DFT results

- Cd3BeTe4 (space group I-42m, #121): r²SCAN shear modulus 18 GPa, Young's modulus 49 GPa
- cubic Lu2O3: r²SCAN shear modulus 75 GPa, Young's modulus 195 GPa; vs expt.: shear modulus 69.31 GPa (Mn2O3 type, polycrystal, 293 K, 96% dense, resonance), Young's modulus 204 GPa
- AgSbSe (space group Pmn2_1, #31): r²SCAN shear modulus 13 GPa, Young's modulus 36 GPa
- Fe11Co5 (space group Pm-3m, #221): r²SCAN shear modulus 106 GPa, Young's modulus 271 GPa
- CuAl3As2Se2 (space group P-4m2): r²SCAN shear modulus 37 GPa, Young's modulus 95 GPa
- NbVCo (space group Amm2): r²SCAN shear modulus 72 GPa, Young's modulus 193 GPa
- Sr2Co(SO3)3 (space group P-1, #2): r2SCAN+U shear modulus 23 GPa, Young's modulus 59 GPa
- Li2Sr3Nb4O13 (space group I4/mmm, #139): r2SCAN+rVV10 shear modulus 84 GPa, Young's modulus 208 GPa
- BaTe3 (space group P-42_1m, #113): r²SCAN shear modulus 17 GPa, Young's modulus 42 GPa
- 2H-LiTaS2: r2SCAN+rVV10 shear modulus 68 GPa, Young's modulus 165 GPa
- ZrZn (space group Pm-3m): r²SCAN shear modulus 53 GPa, Young's modulus 137 GPa
- CuMg2GaSe4 (space group I-42m, #121): r2SCAN+rVV10 shear modulus 22 GPa, Young's modulus 58 GPa
- LiBa2Fe2N3 (space group C2/c, #15): r²SCAN shear modulus 31.4 GPa, Young's modulus 82 GPa
- ordered MgSe0.2S0.8 (space group I4/mmm, #139): r²SCAN shear modulus 55 GPa, Young's modulus 132 GPa
- inverse Heusler Fe2CoSi (space group F-43m, #216): r²SCAN shear modulus 112 GPa, Young's modulus 287 GPa
- V3Zn (space group Pm-3n): GGA-PBEsol shear modulus 46 GPa, Young's modulus 126 GPa
- Al2O3 (space group Pbcn, #60): r2SCAN+rVV10 shear modulus 167 GPa, Young's modulus 412 GPa; vs expt.: Al2O3 (R-3c): shear modulus 163 GPa (ceramic, pore-free), Young's modulus 380 GPa (FP fiber)
- GaSI (space group Pca21): r2SCAN+rVV10 shear modulus 13 GPa, Young's modulus 30 GPa
- schafarzikite-type NiSb2O4: r2SCAN+U+rVV10 shear modulus 20 GPa, Young's modulus 54 GPa
- Pb2Sb2Te4S (space group P-3m1): r2SCAN+rVV10 shear modulus 22 GPa, Young's modulus 55 GPa
- LiY2TlO (space group P4/mmm, #123): r²SCAN shear modulus 60 GPa, Young's modulus 144 GPa
- ScNbO4 (space group C2/m): r²SCAN shear modulus 54 GPa, Young's modulus 147 GPa
- gamma-TaON: r²SCAN shear modulus 80 GPa, Young's modulus 217 GPa
- Li2Ni5Si (space group Pbam, #55): r²SCAN shear modulus 67 GPa, Young's modulus 175 GPa